Simulation summary

| Crystal | Case | Functional | Remark | Result |
|---|---|---|---|---|
| bare (100) face of TiN | WF6 adsorbed on a full inhibitor layer of acetylacetone (enol) (bound by Hacac → C5H7O2* + ½ H2; 3.4 per nm²), simulation cell cross-section 1.78 nm² | transition-state theory on r2SCAN+rVV10 | not checked against measurements; each molecule is taken to wait as the bound ion; its electronic state is in doubt; the adsorbed precursor is ionized, so this holds only at about one per cell; with estimated vibrations | Arrhenius activation energy of molecular desorption (400 °C) 1.15 eV; log10 of the prefactor of molecular desorption in s⁻¹ (400 °C) 15.5; log10 of the rate constant of molecular desorption in s⁻¹ (250 °C) 4.3; log10 of the rate constant of molecular desorption in s⁻¹ (400 °C) 6.8; log10 of the rate constant of molecular desorption in s⁻¹ (550 °C) 8.4 |
| bare cobalt(0001) | MoO2Cl2 adsorbed on a full inhibitor layer of (dimethylamino)trimethylsilane (bound by SiMe3(NMe2) → SiC5H14N* + ½ H2; 2.0 per nm²), simulation cell cross-section 1.47 nm² | transition-state theory on optB88-vdW//r2SCAN+rVV10 | not checked against measurements; with estimated vibrations | Arrhenius activation energy of molecular desorption (400 °C) 2.37 eV; log10 of the rate constant of molecular desorption in s⁻¹ (250 °C) -5.6; log10 of the rate constant of molecular desorption in s⁻¹ (400 °C) -0.5; log10 of the rate constant of molecular desorption in s⁻¹ (550 °C) 2.7 |